clean (110) surface of tungsten, bis(cyclopentadienyl)dimethylhafnium adsorbed on a full inhibitor layer of trimethoxy(propyl)silane (bound by Si(nPr)(OMe)3 → SiC5H13O2* + CH2O* + ½ H2; 2.0 per nm²), 1.48 nm² periodic slab model by optB88-vdW//r²SCAN+rVV10 (remark: not checked against measurements) => non-dissociative adsorption energy (negative if bound) -1.02 eV
bare Ru(0001), tetraisopropoxohafnium adsorbed on a full inhibitor layer of (dimethylamino)trimethylsilane (bound by SiMe3(NMe2) → SiC5H14N* + ½ H2; 1.9 per nm²), less one molecule per cell,, 1.57 nm² cell by optB88-vdW//r²SCAN+rVV10 (remark: not checked against measurements) => non-dissociative adsorption energy (negative if bound) -1.96 eV